First-principles data

YFe$_2$ in P6$_3$/mmc by PBEsol -> density of states within about 0.4 eV of the Fermi level 1.067 states/eV per atom, spin polarisation near the Fermi level -14.51 %, largest spin moment on one atom 1.690 μB; vs lab value: YFe2 (MgCu2 type, Fd-3m): ordered moment 1.77 μB (for Fe)